Calculated properties

## amorphous In-Ga-Zn oxide (In:Ga:Zn = 1:3:2), O atom (bonded to 1 In and 3 Zn; 3.01 Å from the defect) at an O vacancy holding two H (charge 0; as two H on metals; the missing O was bonded to 2 Ga and 1 Zn; nearest metals Ga at 1.7 Å, Zn at 2.0 Å, Ga at 2.0 Å, Ga at 3.1 Å and In at 3.4 Å)
r²SCAN results
remark: not checked against measurements; a learned potential made the glass; with the core hole its sign may differ
initial-state O 1s binding energy relative to the average for oxygen in the defect-free film: 0.10 eV
initial-state oxygen 1s core-electron binding energy minus that of the same atom without the defect: 0.06 eV

## low-density amorphous InGaZnO4 (4.75 g/cm³), O atom (bonded to 2 In and 1 Zn; 2.39 Å from the defect) at interstitial H (charge -1; as a hydroxyl; nearest metals Zn at 2.4 Å, In at 2.7 Å, In at 2.8 Å, Zn at 2.9 Å and In at 2.9 Å)
r²SCAN results
remark: not checked against measurements; a learned potential made the glass; metals trap two of the electrons, and in HSE06 such forms are almost never as stable as charge +1; includes a lasting rearrangement of the glass; without the cell's charged background, about 0.2 eV higher per unit of positive charge; with the core hole its sign may differ
initial-state O 1s binding energy relative to the average for oxygen in the defect-free film: -0.10 eV
initial-state oxygen 1s core-electron binding energy minus that of the same atom without the defect: 0.08 eV

## non-crystalline In–Ga–Zn oxide with [In]:[Ga]:[Zn] = 2:2:1, O atom (bonded to 1 In, 1 Ga and 2 Zn; to 1 Ga and 2 Zn without the defect; 3.34 Å from the defect) at interstitial H (charge -1; as a hydroxyl; nearest metals Zn at 2.2 Å, In at 2.5 Å, In at 2.6 Å, Ga at 2.7 Å and Zn at 2.7 Å)
r²SCAN results
remark: not checked against measurements; a learned potential made the glass; metals trap two of the electrons, and in HSE06 such forms are almost never as stable as charge +1; includes a lasting rearrangement of the glass; without the cell's charged background, about 0.2 eV higher per unit of positive charge; with the core hole its sign may differ
initial-state O 1s binding energy relative to the average for oxygen in the defect-free film: 0.18 eV
initial-state oxygen 1s core-electron binding energy minus that of the same atom without the defect: 0.26 eV

## non-crystalline In–Ga–Zn oxide with [In]:[Ga]:[Zn] = 2:1:2, O atom (neighbours Ga at 1.92 Å (which has 5 O), Ga at 2.05 Å (5 O), In at 2.40 Å (7 O), In at 2.44 Å (6 O)), quenched sample no. 1, free of defects
r²SCAN results
remark: not checked against measurements; a learned potential made the glass
initial-state O 1s binding energy relative to the average for oxygen in the defect-free film: -0.25 eV

## amorphous In-Ga-Zn oxide (In:Ga:Zn = 4:2:3), O atom (bonded to 3 In and 1 Zn; 3.15 Å from the defect) at interstitial H (charge -1; as H on metal; nearest metals In at 1.8 Å, In at 2.0 Å, Ga at 2.1 Å, In at 2.6 Å and In at 3.5 Å)
r²SCAN results
remark: not checked against measurements; a learned potential made the glass; usually not the lowest form at this charge; without the cell's charged background, about 0.2 eV higher per unit of positive charge; with the core hole its sign may differ
initial-state O 1s binding energy relative to the average for oxygen in the defect-free film: 0.01 eV
initial-state oxygen 1s core-electron binding energy minus that of the same atom without the defect: -0.19 eV

## amorphous In-Zn oxide (In:Zn = 1:2), O atom (bonded to 3 In and 1 Zn; to 2 In and 1 Zn without the defect; 2.65 Å from the defect) at an O vacancy (charge +2; the missing O was bonded to 2 In and 2 Zn; nearest metals In at 2.2 Å, Zn at 2.3 Å, Zn at 2.4 Å, In at 2.6 Å and Zn at 3.4 Å)
r²SCAN results
remark: not checked against measurements; a learned potential made the glass; includes a lasting rearrangement of the glass; without the cell's charged background, about 0.2 eV higher per unit of positive charge; with the core hole its sign may differ
initial-state O 1s binding energy relative to the average for oxygen in the defect-free film: 0.47 eV
initial-state oxygen 1s core-electron binding energy minus that of the same atom without the defect: 0.69 eV

## amorphous In-Ga-Zn oxide (In:Ga:Zn = 10:1:1), O atom (bonded to 3 In and 1 Ga; 2.76 Å from the defect) at an O vacancy holding one H (charge +1; as H on metal; the missing O was bonded to 4 In; nearest metals In at 2.0 Å, In at 2.3 Å, In at 2.6 Å, In at 2.7 Å and Ga at 3.4 Å)
r²SCAN results
remark: not checked against measurements; a learned potential made the glass; without the cell's charged background, about 0.2 eV higher per unit of positive charge; with the core hole its sign may differ
initial-state O 1s binding energy relative to the average for oxygen in the defect-free film: 0.79 eV
initial-state oxygen 1s core-electron binding energy minus that of the same atom without the defect: 0.11 eV

## non-crystalline In–Ga–Zn oxide with [In]:[Ga]:[Zn] = 5:1:3, O atom (bonded to 1 Ga and 2 Zn; 3.17 Å from the defect) at an O vacancy (charge 0; the missing O was bonded to 1 Ga and 2 Zn; nearest metals Ga at 1.6 Å, Zn at 1.7 Å, Zn at 1.8 Å, In at 3.0 Å and Ga at 3.4 Å)
r²SCAN results
remark: not checked against measurements; a learned potential made the glass; with the core hole its sign may differ
initial-state O 1s binding energy relative to the average for oxygen in the defect-free film: -0.04 eV
initial-state oxygen 1s core-electron binding energy minus that of the same atom without the defect: -0.03 eV

## amorphous Ga-Zn-O with Ga:Zn = 1:5, O atom (bonded to 1 Ga and 3 Zn; to 1 Ga and 2 Zn without the defect; 3.92 Å from the defect) at an O vacancy holding two H (charge +2; as one H on metal and a hydroxyl; the missing O was bonded to 4 Zn; nearest metals Zn at 2.1 Å, Zn at 2.2 Å, Zn at 2.3 Å, Zn at 2.8 Å and Zn at 3.7 Å)
r²SCAN results
remark: not checked against measurements; a learned potential made the glass; without the cell's charged background, about 0.2 eV higher per unit of positive charge; with the core hole its sign may differ
initial-state O 1s binding energy relative to the average for oxygen in the defect-free film: 0.07 eV
initial-state oxygen 1s core-electron binding energy minus that of the same atom without the defect: 0.52 eV

## non-crystalline In–Ga–Zn oxide with [In]:[Ga]:[Zn] = 4:1:1, O atom (neighbours Ga at 1.82 Å (which has 4 O), Zn at 2.07 Å (5 O), In at 2.10 Å (6 O); 2.65 Å from the defect) at interstitial H (charge -1; as H on metal; nearest metals In at 1.7 Å, In at 2.1 Å, In at 3.1 Å, Ga at 3.2 Å and Ga at 3.4 Å)
r²SCAN results
remark: not checked against measurements; a learned potential made the glass; usually not the lowest form at this charge; without the cell's charged background, about 0.2 eV higher per unit of positive charge; with the core hole its sign may differ
initial-state O 1s binding energy relative to the average for oxygen in the defect-free film: -0.28 eV
initial-state oxygen 1s core-electron binding energy minus that of the same atom without the defect: -0.46 eV

## Ga2O3 in the amorphous state, O atom (bonded to 3 Ga; 3.35 Å from the defect) at an O vacancy holding two H (charge +2; as one H on metal and a hydroxyl; the missing O was bonded to 4 Ga; nearest metals Ga at 1.8 Å, Ga at 2.1 Å, Ga at 2.2 Å, Ga at 2.4 Å and Ga at 3.3 Å)
r²SCAN results
remark: not checked against measurements; a learned potential made the glass; without the cell's charged background, about 0.2 eV higher per unit of positive charge; with the core hole its sign may differ
initial-state O 1s binding energy relative to the average for oxygen in the defect-free film: 0.31 eV
initial-state oxygen 1s core-electron binding energy minus that of the same atom without the defect: 0.11 eV

## amorphous In-Zn oxide (In:Zn = 1:3), O atom (bonded to 2 In and 2 Zn; 2.82 Å from the defect) at an O vacancy holding one H (charge +1; as H on metal; the missing O was bonded to 1 In and 3 Zn; nearest metals Zn at 1.9 Å, Zn at 1.9 Å, Zn at 2.5 Å, In at 2.7 Å and In at 3.3 Å)
r²SCAN results
remark: not checked against measurements; a learned potential made the glass; the structure isn't a minimum in HSE06; without the cell's charged background, about 0.2 eV higher per unit of positive charge; with the core hole its sign may differ
initial-state O 1s binding energy relative to the average for oxygen in the defect-free film: 0.04 eV
initial-state oxygen 1s core-electron binding energy minus that of the same atom without the defect: 0.01 eV

## amorphous In-Zn-O with In:Zn = 2:1, O atom (bonded to 2 In and 1 Zn; 3.81 Å from the defect) at an O vacancy holding two H (charge 0; as two H on metals; the missing O was bonded to 2 In and 2 Zn; nearest metals In at 2.1 Å, Zn at 2.2 Å, Zn at 2.3 Å, In at 2.3 Å and Zn at 3.3 Å)
r²SCAN results
remark: not checked against measurements; a learned potential made the glass; with the core hole its sign may differ
initial-state O 1s binding energy relative to the average for oxygen in the defect-free film: -0.32 eV
initial-state oxygen 1s core-electron binding energy minus that of the same atom without the defect: 0.04 eV

## non-crystalline In–Ga–Zn oxide with [In]:[Ga]:[Zn] = 1:1:2, O atom (bonded to 1 Ga and 2 Zn; 3.41 Å from the defect) at an O vacancy holding one H (charge -1; as H on metal; the missing O was bonded to 2 In and 2 Zn; nearest metals Zn at 1.6 Å, In at 1.9 Å, Zn at 2.3 Å, In at 2.8 Å and Zn at 3.5 Å)
r²SCAN results
remark: not checked against measurements; a learned potential made the glass; metals trap two of the electrons, and in HSE06 such forms are almost never as stable as charge +1; without the cell's charged background, about 0.2 eV higher per unit of positive charge; with the core hole its sign may differ
initial-state O 1s binding energy relative to the average for oxygen in the defect-free film: -0.27 eV
initial-state oxygen 1s core-electron binding energy minus that of the same atom without the defect: -0.10 eV

## amorphous In-Ga-O with In:Ga = 3:1, O atom (bonded to 4 In; 3.26 Å from the defect) at interstitial H (charge +1; as a hydroxyl; nearest metals In at 2.6 Å, In at 2.6 Å, Ga at 2.8 Å, In at 2.8 Å and In at 3.2 Å)
r²SCAN results
remark: not checked against measurements; a learned potential made the glass; includes a lasting rearrangement of the glass; without the cell's charged background, about 0.2 eV higher per unit of positive charge; with the core hole its sign may differ
initial-state O 1s binding energy relative to the average for oxygen in the defect-free film: 0.00 eV
initial-state oxygen 1s core-electron binding energy minus that of the same atom without the defect: 0.01 eV

## amorphous In-Ga oxide (In:Ga = 2:1), O atom (bonded to 3 In and 1 Ga; 2.78 Å from the defect) at an O vacancy holding one H (charge +1; as H on metal; the missing O was bonded to 1 In and 2 Ga; nearest metals Ga at 2.1 Å, Ga at 2.5 Å, In at 3.1 Å, Ga at 3.2 Å and Ga at 3.6 Å)
r²SCAN results
remark: not checked against measurements; a learned potential made the glass; without the cell's charged background, about 0.2 eV higher per unit of positive charge; with the core hole its sign may differ
initial-state O 1s binding energy relative to the average for oxygen in the defect-free film: 0.26 eV
initial-state oxygen 1s core-electron binding energy minus that of the same atom without the defect: 0.14 eV

## amorphous In-Ga-Zn oxide (In:Ga:Zn = 3:1:2), O atom (bonded to 2 In, 1 Ga and 1 Zn; 2.88 Å from the defect) at interstitial H (charge +1; as a hydroxyl; nearest metals Ga at 2.7 Å, In at 2.8 Å, In at 2.8 Å, In at 2.8 Å and Zn at 2.9 Å)
r²SCAN results
remark: not checked against measurements; a learned potential made the glass; includes a lasting rearrangement of the glass; without the cell's charged background, about 0.2 eV higher per unit of positive charge; with the core hole its sign may differ
initial-state O 1s binding energy relative to the average for oxygen in the defect-free film: -0.08 eV
initial-state oxygen 1s core-electron binding energy minus that of the same atom without the defect: -0.14 eV

## amorphous Ga-Zn-O with Ga:Zn = 1:2, O atom (bonded to 2 Ga and 2 Zn; 3.39 Å from the defect) (the lower in shift of 2 such) at an O vacancy holding one H (charge -1; as H on metal; the missing O was bonded to 2 Ga and 1 Zn; nearest metals Ga at 1.6 Å, Ga at 1.7 Å, Zn at 2.1 Å, Zn at 2.6 Å and Zn at 3.5 Å)
r²SCAN results
remark: not checked against measurements; a learned potential made the glass; metals trap two of the electrons, and in HSE06 such forms are almost never as stable as charge +1; without the cell's charged background, about 0.2 eV higher per unit of positive charge; with the core hole its sign may differ
initial-state O 1s binding energy relative to the average for oxygen in the defect-free film: -0.18 eV
initial-state oxygen 1s core-electron binding energy minus that of the same atom without the defect: -0.19 eV

## non-crystalline In–Ga–Zn oxide with [In]:[Ga]:[Zn] = 2:1:1, O atom (bonded to 2 In and 2 Ga; 3.49 Å from the defect) at interstitial H (charge +1; as a hydroxyl; nearest metals Zn at 2.3 Å, Zn at 2.3 Å, In at 2.6 Å, Ga at 2.8 Å and In at 3.0 Å)
r²SCAN results
remark: not checked against measurements; a learned potential made the glass; without the cell's charged background, about 0.2 eV higher per unit of positive charge; with the core hole its sign may differ
initial-state O 1s binding energy relative to the average for oxygen in the defect-free film: 0.75 eV
initial-state oxygen 1s core-electron binding energy minus that of the same atom without the defect: -0.08 eV

## non-crystalline In–Ga–Zn oxide with [In]:[Ga]:[Zn] = 1:4:1, O atom (bonded to 2 Ga and 1 Zn; 2.76 Å from the defect) at an O vacancy holding one H (charge -1; as H on metal; the missing O was bonded to 1 In and 2 Ga; nearest metals Ga at 1.4 Å, In at 1.9 Å, Ga at 2.1 Å, In at 3.4 Å and Ga at 3.5 Å)
r²SCAN results
remark: not checked against measurements; a learned potential made the glass; metals trap two of the electrons, and in HSE06 such forms are almost never as stable as charge +1; without the cell's charged background, about 0.2 eV higher per unit of positive charge; with the core hole its sign may differ
initial-state O 1s binding energy relative to the average for oxygen in the defect-free film: -0.05 eV
initial-state oxygen 1s core-electron binding energy minus that of the same atom without the defect: -0.25 eV

## amorphous In-Zn oxide (In:Zn = 1:5), O atom (bonded to 1 In and 3 Zn; 3.06 Å from the defect) at interstitial H (charge +1; as a hydroxyl; nearest metals Zn at 2.4 Å, Zn at 2.4 Å, Zn at 2.6 Å, Zn at 2.7 Å and Zn at 2.7 Å)
r²SCAN results
remark: not checked against measurements; a learned potential made the glass; without the cell's charged background, about 0.2 eV higher per unit of positive charge; with the core hole its sign may differ
initial-state O 1s binding energy relative to the average for oxygen in the defect-free film: 0.19 eV
initial-state oxygen 1s core-electron binding energy minus that of the same atom without the defect: 0.05 eV

## amorphous In-Ga-O with In:Ga = 1:1, O atom (bonded to 2 In and 2 Ga; 3.37 Å from the defect) at an O vacancy holding one H (charge +1; as H on metal; the missing O was bonded to 3 In and 1 Ga; nearest metals Ga at 1.9 Å, In at 2.2 Å, In at 2.5 Å, In at 2.8 Å and In at 3.2 Å)
r²SCAN results
remark: not checked against measurements; a learned potential made the glass; without the cell's charged background, about 0.2 eV higher per unit of positive charge; with the core hole its sign may differ
initial-state O 1s binding energy relative to the average for oxygen in the defect-free film: -0.09 eV
initial-state oxygen 1s core-electron binding energy minus that of the same atom without the defect: 0.09 eV

## amorphous In-Zn-O with In:Zn = 1:1, O atom (bonded to 2 In and 1 Zn; 3.35 Å from the defect) at interstitial H (charge -1; as H on metal; nearest metals Zn at 1.7 Å, In at 1.8 Å, In at 3.1 Å, Zn at 3.1 Å and In at 3.3 Å)
r²SCAN results
remark: not checked against measurements; a learned potential made the glass; usually not the lowest form at this charge; includes a lasting rearrangement of the glass; without the cell's charged background, about 0.2 eV higher per unit of positive charge; with the core hole its sign may differ
initial-state O 1s binding energy relative to the average for oxygen in the defect-free film: -0.38 eV
initial-state oxygen 1s core-electron binding energy minus that of the same atom without the defect: -0.03 eV

## non-crystalline In–Ga–Zn oxide with [In]:[Ga]:[Zn] = 3:1:1, O atom (bonded to 2 In and 1 Zn; to 3 In and 1 Zn without the defect; 3.61 Å from the defect) at interstitial H (charge +1; as a hydroxyl; nearest metals In at 2.6 Å, In at 2.7 Å, Zn at 2.9 Å, In at 2.9 Å and In at 3.1 Å)
r²SCAN results
remark: not checked against measurements; a learned potential made the glass; without the cell's charged background, about 0.2 eV higher per unit of positive charge; with the core hole its sign may differ
initial-state O 1s binding energy relative to the average for oxygen in the defect-free film: -0.39 eV
initial-state oxygen 1s core-electron binding energy minus that of the same atom without the defect: 0.02 eV